Simulation summary

[HSE06 hybrid DFT] Cd₃Hg₂S₄Se(100) surface (No. 119), film thickness 8.3 Å: surface energy γ = 0.29 J/m^2